crystal	symmetry	system	functional	result
Ga3AlP4	Pmm2	-	PBEsol	lattice constant a 3.852 Å; lattice constant b 7.709 Å; lattice constant c 5.441 Å; density 3.700 g/cm³; mean distance to the nearest neighbour 2.357 Å
C15 ZrMn2	Fd-3m	spin polarisation off	PBE	lattice constant a 6.994 Å; density 7.809 g/cm³; mean distance to the nearest neighbour 2.615 Å
In2Al3Sb5	R3m	-	PBE	lattice constant a 4.504 Å; lattice constant c 55.20 Å; density 4.723 g/cm³; mean distance to the nearest neighbour 2.720 Å
TiWO5	Pmm2	uniaxially strained by -1.6% along [010]	r2SCAN	lattice constant a 3.830 Å; lattice constant b 12.46 Å; lattice constant c 3.827 Å; density 5.667 g/cm³; mean distance to the nearest neighbour 1.810 Å; shortest distance from Ti to its first shell of neighbours 1.734 Å